Calculated properties

| compound | space group | case | theory | result |
|---|---|---|---|---|
| Mg3VO4 | P2/c | - | PBEsol+U | total magnetic moment per atom 0.00 Bohr magnetons per atom |
| ZrSi2-type hafnium digermanide | - | -4.5% equibiaxial strain in (010) | vdW-DF3-opt1 | electronic density of states near the Fermi level (within about 0.2 eV) 0.302 states/eV per atom; strain-induced change in total energy 61.84 meV per atom; average in-plane stress (tensile positive) -13.13 GPa |
| Ti2HfRh3 | P4/mmm | - | SevenNet-l3i5 (machine-learned potential) | formation energy per atom -0.82 eV per atom |
| LaY2LuO6 | P3m1 | -1.5% equibiaxial strain in (0001) | DFT (PBEsol) | volume 13.6 Å^3/atom |